Calculated properties

Within DFT-PBEsol, ordered Ta$_{0.5}$Nb$_{0.5}$Ir$_5$ (C2/m, no. 12) is found to have a bulk modulus of 356 GPa.